Calculated properties

Within MS-PBEl, tetragonal Co2 In1 S2 in I4/mmm is found to have a mean atomic volume of 17 A^3/atom.
Within r²SCAN, monoclinic Ag1 As1 Cu1 O2 P1 Th2 in Pm (2 + 2 superlattice) is found to have a mean interatomic distance between arsenic and its 4 nearest neighbouring atoms of 2.619 Å and a mean interatomic distance between phosphorus and its 4 nearest neighbouring atoms of 2.535 Å.
Within r²SCAN, tetragonal Ag1 In4 Ni1 in P4/nbm (1 + 1 superlattice) is found to have a mean atomic volume of 20 A^3/atom.
Within r²SCAN+rVV10, orthorhombic Co1 Fe1 Hf2 Ni2 Zr2 in Amm2 (2 + 2 superlattice) is found to have a DOS within ~0.4 eV of EF of 0.790 states/eV per atom.
Within DFT-LDA, Ta6AgAu in P4/mmm (1 + 1 superlattice) is found to have a formation energy per atom of 0.0 eV per atom.
Within r²SCAN, tetragonal Ge1 Si1 Y1 in I-4m2 (1 + 1 superlattice) is found to have a DOS within ~0.4 eV of EF of 0.342 states/eV per atom.
orthorhombic Ge1 Ru2 in Pnma was studied in r²SCAN+D3(BJ), where its formation energy per atom equals -0.1 eV per atom.
Within r²SCAN, orthorhombic Al1 Re2 V2 W1 in Imm2 (1 + 1 superlattice) is found to have a formation energy per atom of -0.1 eV per atom.
Within PET-OMat-S (machine-learned potential), orthorhombic In1 Ti2 in Cmcm is found to have a formation energy per atom of -0.1 eV per atom.
Within MACE-MPA-0 (machine-learned potential), tetragonal Al2 Cu1 Ti2 in I4mm is found to have a single-crystal elastic constant C44 of 111.2 GPa, a highest Γ-point phonon frequency of the simulation cell of 291.3 cm-1, a Poisson's ratio (Voigt–Reuss–Hill average) of 0.275, a vL (polycrystal) of 6.911 km s⁻¹, an aggregate shear-wave velocity VS of 3.849 km s⁻¹ and an elastic-constant Debye temperature TD of 516.0 K.
Within r²SCAN, rhombohedral Br1 Pb1 Sr1 in R-3m (remark: doubtful: it relaxed to a cell whose proportions differ from the given one's by over 8%) is found to have a formation energy per atom of -1.5 eV per atom.
Within r²SCAN, tetragonal Mo1 Rh2 Ta1 in P4/mmm (4 + 4 superlattice) is found to have a DOS within ~0.4 eV of EF of 0.685 states/eV per atom.